Task: estimate the DFT-r2SCAN result for Mo3Si (Pm-3n) (Cr3Si-type phase, under pure shear stress on (001) along [110]).
Answer: effective elastic constant of the slowest sound wave at shear strain γ = 24.5% 31.5 GPa

Q: What does DFT-r2SCAN give for TiB2 (P6/mmm) (AlB2-type structure, in tension along [0001], other stresses relaxed) (remark: past the first instability in r2SCAN)?
A: The minimum eigenvalue of the acoustic tensor at 27.5% tensile strain is 47.5 GPa.